First-principles data

With HISS, we obtain for a carbon atom occupying a boron lattice site (C_B) in h-boron nitride (net spin 0 μB at charge +1 and 1 μB at charge 0) (remark: such values missed their lab check) a PL FWHM (0 K, electron capture, initial charge +1) of 0.50 eV and a 0 K emission peak width (FWHM) for capture of a VBM hole by the 0 charge state of 0.74 eV.
With HISS, we obtain for a tungsten atom occupying a hafnium lattice site next to a hafnium vacancy (W_Hf–V_Hf) in monoclinic hafnium(IV) oxide (net spin 1 μB at charge +1 and 0 μB at charge 0, in a metastable form at charge 0) (remark: one charge is never the lowest (negative U); such values missed their lab check) a PL FWHM (0 K, electron capture, initial charge +1) of 0.60 eV.
With DD-r2SCAN, we obtain for a substitutional carbon impurity next to a substitutional carbon impurity (C_Si–C_Si) in diamond cubic elemental silicon (space group Fd-3m, No. 227) (net spin 1 μB at charge -1 and 0 μB at charge -2) (remark: the pair isn't bound at some charges; such values missed their lab check) a 0 K emission peak width (FWHM) for capture of a VBM hole by the -2 charge state of 0.12 eV.
Calculations on C on Si's site next to Mg on Si's site in 4H-SiC (space group P63mc) (on the hexagonal site of Si and the quasi-cubic site of Si, net spin 2 μB at charge 0 and 1 μB at charge -1, in a metastable form at charge -1) with DD-r2SCAN (remark: the spin is unsure; such values missed their lab check) yield a PL FWHM (0 K, electron capture, initial charge 0) of 0.44 eV.
With DD-r2SCAN, we obtain for a beryllium atom occupying a gallium lattice site next to a calcium atom occupying a gallium lattice site (Be_Ga–Ca_Ga) in wurtzite gallium mononitride (net spin 1 μB at charge -1 and 0 μB at charge -2) (remark: the pair isn't bound at some charges; such values missed their lab check) a PL FWHM (0 K, electron capture, initial charge -1) of 0.44 eV and a 0 K emission peak width (FWHM) for capture of a VBM hole by the -2 charge state of 0.41 eV.
With HISS, we obtain for a magnesium atom occupying a zinc lattice site next to an oxygen vacancy (Mg_Zn–V_O) in wurtzite zinc monoxide (net spin 1 μB at charge +1 and 0 μB at charge 0) (remark: one charge is never the lowest (negative U); the pair isn't bound at some charges; such values missed their lab check) a 0 K emission peak width (FWHM) for capture of a VBM hole by the 0 charge state of 0.44 eV.
Calculations on a rhenium atom occupying an aluminum lattice site (Re_Al) in corundum (aluminum(III) oxide) (net spin 0 μB at charge +4 and 1 μB at charge +3) with HSE06 (remark: an unsure charge correction; such values missed their lab check) yield a PL FWHM (0 K, electron capture, initial charge +4) of 0.68 eV.
Calculations on the nitrogen-vacancy (NV) center (N_C–V_C) in cubic diamond (carbon) (net spin 1 μB at charge 0 and 2 μB at charge -1) with r2SCAN (remark: may be a broken-symmetry spin state; such values missed their lab check) yield a PL FWHM (0 K, electron capture, initial charge 0) of 0.20 eV and a 0 K emission peak width (FWHM) for capture of a VBM hole by the -1 charge state of 0.22 eV.